We ran LDA on wurtzite GaN doped with 33.3% Gd on the cation sites (zero pressure, one Ga₃₂Gd₁₆N₄₈ SQS, single-domain state) (remark: the same calculation in r2SCAN+rVV10 missed its lab check) and found that its piezoelectric tensor component d33 is 15.4 pm/V, its piezoelectric tensor component d31 is -7.2 pm/V, its piezoelectric tensor component d15 is -6.7 pm/V and its film piezoelectric modulus d33,f under substrate clamping, along c is 7.55 pm/V.